## the aqueous cleavage of the Si-N bond of SiF3-N(SiH3)2 (a cluster model of silicon nitride) by H2O2 (keeping its O-O bond), 3 further explicit waters, etchant at 1 mol/L, an alternative to the lowest path found, associative path
PBE0-D3(BJ)/SMD//B3LYP-D4 results
remark: this method missed its lab check; ωB97M-V's Si-N barriers are far below those from measured etch rates
activation free energy at 25 °C (largest rise from the reactants or any earlier minimum): 52.2 kJ/mol

## surface decomposition of Ru(C6H6)(1,3-cyclohexadiene)* to Ru(cyclo[CCHCHCHCHCH])(1,3-cyclohexadiene)* + H* on Ru(10-15) bearing 5.9 CO per nm², 1.69 nm² cell, chd: 1,3-cyclohexadiene
rev-vdW-DF2 results
breaking C-H bond distance at the TS: 1.60 angstrom
modulus of the imaginary harmonic frequency of the transition structure on a rigid slab: 727 1/cm
total net Bader charge of the adsorbed species in the TS geometry: -0.24 e
zero-point energy contribution to the forward activation barrier: -0.13 eV

## tetragonal SrTiO3, cobalt replacing titanium, charge -1, spin 2, about C1 symmetry, nucleus: Ti with 6 O at 1.84 to 2.04 Å, 3.87 Å from the atom with the most spin, mean of 3 alike
HSE06 hybrid DFT results
remark: not checked against measurements; the ground state is unsure; some of the distortion may be the host's own
CQ(⁴⁷Ti): -10.6 MHz
asymmetry parameter of the electric-field-gradient (EFG) tensor: 0.37

## complex of added H and an O dangling bond (two Al nearest neighbors) in the vicinity of the a-Al2O3/single-layer MoS2 interface, 1.3 Å deep in a-Al2O3, measured from interface 1
HSE06+D3(BJ) results
remark: one site in one model; the defect moves or rebonds away from this site; a lower structure may be missing; not checked against measurements
binding energy (positive if bound) relative to a free H atom, Fermi level at mid-gap of monolayer MoS2: 4.42 eV
atomic H binding energy (positive if bound), EF at the CBM of single-layer MoS2: 3.36 eV